r2SCAN+rVV10 gives a-Zn0.35In0.33Ga0.32O1.325 (remark: a learned potential made the glass) a mean Born charge (Ga) of 2.90 e, a mean Born charge (In) of 3.21 e, a mean Born charge (O) of -2.06 e and a mean Born charge (Zn) of 2.12 e.